Computed values

With r²SCAN on HSE06 geometries, we obtain for Br_O in m-HfO2 (q = +2, S = 1/2, 3-fold coordinated O site with a mean Hf–O distance of 2.08 Å, approximate C1 symmetry) (remark: this charge is never the stable one) a net spin on all the Br atoms of 0.29 electrons, a net spin on all the Hf atoms of 0.00 electrons and a net spin on all the O atoms of 0.72 electrons.